Calculated properties

Compound  Space group  Case  Functional  Remark  Result
Sr2AgGeSi2  No. 69  neutral missing Sr atom (next to 2 Ag, 2 Ge and 8 Si), 24 atoms/cell  hybrid DFT (HSE06)  -  density of states within about 0.4 eV of the Fermi level 0.272 states/eV per atom
(010) MgHg2Te3 surface  No. 44  20.6 Å thick film  DFT (r2SCAN)  -  electron affinity 4.55 eV
Ac4O4Br3Cl  No. 107  -  DFT (r2SCAN)  -  hole mass (harmonic mean over directions) 0.847 m_e; highest zone-centre vibration of the computed cell 486.1 cm⁻¹; energy of mixing from AcOBr and AcOCl in the P4/nmm structure 4.320 meV/atom
Ti4C3As  No. 194  -  PET-OMat-S (machine-learned potential)  -  shear modulus (Hill average) 122.3 GPa; Young's modulus (Hill average) 304.2 GPa; elastic constant C11 345.3 GPa; elastic constant C12 124.4 GPa; elastic constant C13 123.5 GPa; elastic constant C33 348.1 GPa
Ba2CaB2Se3S3  No. 1  -  DFT-PBEsol  doubtful  hole mass (harmonic mean over directions) 0.662 m_e
HfV2SnS8  No. 6  two-dimensional structure, 2L  DFT (LDA)  -  net magnetic moment 0.14 μB/atom
Sr3Nb2O7  I4/mmm  neutral Nb vacancy, 24-atom cell, from the pure elements  DFT-PBEsol  -  formation energy 5.93 eV
GaAl2P2Sb  No. 8  -  HSE12s+SOC  -  mean electron effective mass 0.34 m_e
(010) Ca2Fe2Ge2N surface  No. 12  7.9 Å thick film  DFT-PBEsol  -  surface energy 1.67 J/m2
AlB2-type NbB2  P6/mmm  Al substituting for B, 6.25% Al  hybrid DFT (HSE06)  -  density of states within about 0.4 eV of the Fermi level 0.268 states/eV per atom
HfAuZn4  P6/mmm  (11-20) surface, 8.6 Å film  MS0  -  work function 4.32 eV
(001) Y2Al surface  No. 62  9.4 Å thick film  DFT-PBEsol  -  calculated band gap 0.00 eV
HfTi7N8  Cmmm  neutral N interstitial, 32-atom cell, from the pure elements  r²SCAN+SOC  -  formation energy 3.74 eV
Pb4TeSO10  No. 8  -  MACE-MPA-0 (machine-learned potential)  -  highest zone-centre vibration of the computed cell 995.7 cm⁻¹; energy of mixing from Pb2SO5 and Pb2TeO5 in the C2/m structure 14.21 meV/atom
Ca2AgGa5  No. 11  neutral C interstitial defect, vs. pure elements, 32 atoms/cell  PET-OMat-S (machine-learned potential)  -  formation energy 2.66 eV
(100) V4N3 surface  No. 139  4.0 Å thick film  DFT (r2SCAN)  -  work function 3.36 eV
(010) Ca6Zn5Ga surface  No. 65  7.6 Å thick film  SG4  -  work function 3.00 eV
LaTa4O12  No. 229  -  optPBE-vdW  -  density of states within about 0.4 eV of the Fermi level 0.391 states/eV per atom
(100) Ta2VSi2 surface  No. 127  12.9 Å thick film  N12  -  work function 4.18 eV
HfZrNi4  F-43m  neutral Hf-on-Ni antisite, 24-atom cell, from the pure elements  DFT-PBEsol  -  formation energy 1.03 eV
SnSO5  C2/c  -  hybrid DFT (HSE06)  -  mean electron effective mass 0.58 m_e
HgZn2SeTe2  Cm  I substituting for Te (site 3 of 4), 25% I  DFT (r2SCAN)  -  lattice constant a 22.46 Å; lattice constant b 4.369 Å; lattice constant c 7.839 Å; mean distance from the doped site to its 4 nearest neighbours 3.045 Å; change in volume per atom 5.276 %
MnPdPt4  C2/m  -  DFT (r2SCAN)  not the ground state  net magnetic moment 0.80 μB/atom
VAl5  -  (10-10) film, about 13 Å thick ({11-20} on the underlying hexagonal axes), with In for the outermost Al  DFT-PBEsol  -  density of states within about 0.2 eV of the Fermi level 0.598 states/eV per atom; spin polarisation near the Fermi level -2.53 %; largest spin moment on one atom 2.108 μB